rev-vdW-DF2 run on monoclinic GaSb3S3Te3 [Pm, #6], -1% uniaxial deformation along [010] finished: optical reflectivity at a wavelength of 589 nm = 59.44 %, n(589 nm) = 4.454, imaginary part of the refractive index at 589 nm = 3.765, n(193 nm) = 1.322, imaginary part of the refractive index at 193 nm = 1.689
LMBJ run on CsCl-type MgO, at 16 gigapascals finished: electron effective mass = 0.39 m0
EV93 run on trirutile Ta2VO6, +3% (001) biaxial strain, out-of-plane dimension fixed (remark: not the ground state) finished: max. atomic spin moment m_s = 2.482 μ_B, median photon energy of the optical transitions = 4.362 eV
DFT-LDA run on triclinic PdS6Br2 [P-1, #2], -1% uniaxial deformation along [001] finished: electron effective mass = 1.07 m0